Simulation summary

compound; symmetry; method; energy separation ΔE to the next valence band [eV]
KSrNb₂O₆F; Immm; r²SCAN; 0.04